Sr3CaSi8 in R32 by r²SCAN → volume 22.9 Å3/atom
Rb2BaZn3F12 in R-3m, rhombohedral by r²SCAN → Zn magnetic moment 0.22 μB
AuIn7 in Fm-3m, cubic by r²SCAN → Au 5d PDOS at EF (states/eV/Au atom) 0.079, In 5s PDOS at EF (states/eV/In atom) 0.12, In 5p PDOS at EF (states/eV/In atom) 0.26
MgIrGa in I4mm by r²SCAN → ⟨V_Bader⟩(Mg) 5.2 Å³, ⟨V_Bader⟩(Ir) 24.6 Å³, ⟨V_Bader⟩(Ga) 15.6 Å³
Ag2BiSbTe4 in I-4m2, tetragonal by r2SCAN+rVV10 → n(Ag 4d) per atom summed over filled states 9.9, silver 4d band centre (filled states only, Fermi level at zero) -4.09 eV, n(Bi 6s) per atom summed over filled states 1.9, bismuth 6s band centre (filled states only, Fermi level at zero) -11.23 eV, n(Bi 6p) per atom summed over filled states 2.6, n(Sb 5s) per atom summed over filled states 1.9
LaCrO4Br in C2/m, monoclinic by r²SCAN → lanthanum electric field gradient (Vzz) 1.38 ×10²¹ V/m², La quadrupolar asymmetry parameter ηQ 0.55, magnitude of the La quadrupole coupling constant 6.87 MHz, highest La NQR frequency 1.43 MHz, chromium electric field gradient (Vzz) 3.26 ×10²¹ V/m², Cr quadrupolar asymmetry parameter ηQ 0.31
Sc2Rh2Ga3 in C2/m, monoclinic by r²SCAN → heat of formation -0.85 eV/atom
Li2Mg2PdAuGa2 in P-4m2, tetragonal by r²SCAN → ωp 7.08 eV, Fermi-surface rms average of vF 10.6 ×10⁵ m/s, electrical resistivity times electron MFP 10.7 ×10⁻¹⁶ Ω m², smallest intraband plasma frequency 6.73 eV, largest principal value of ωp 7.25 eV, product of resistivity and electron mean free path along the most favourable axis 10.1 ×10⁻¹⁶ Ω m²